According to DFT-PBEsol, orthorhombic ordered Ba1.5Sr0.5S3 [Imm2, no. 44] (remark: doubtful: the cell and its end members may not have kept one structure) has an excess enthalpy over a mechanical mixture of I41md Ba2S3 and I41md Sr2S3 of 4.006 meV per atom.

According to DFT-PBEsol, orthorhombic ordered Ba0.5Sr1.5S3 [Imm2, no. 44] has an excess enthalpy over a mechanical mixture of I41md Ba2S3 and I41md Sr2S3 of 12.59 meV per atom.